DFT results

N2TaTi in I4_1/amd, migration of the Sn_N–Va_N pair, an ordered alloy | r2SCAN | Bader charge of Sn (at the transition state): -0.66 e | magnetic moment of Sn (at the transition state): 0 μB | relaxation volume (at the transition state): 23.5 Å³ | shortest Sn-N distance (at the transition state): 2.29 Å | shortest Sn-Ti distance (at the transition state): 2.41 Å | shortest Sn-Ta distance (at the transition state): 2.48 Å
single interstitial Sn atom in a-SiBCN:H with 8% H, charge 0, mean over cells | r2SCAN (remark: the glass is a bond-switching model; the guest binds to a flaw of the glass in some cells) | Bader charge of Sn (at the start of migration): 1.14 e | net spin moment (at the start of migration): 0.0 μB | distance from Sn to its nearest atom (at the start of migration): 2.20 Å | strain energy of the glass (at the start of migration): 2.20 eV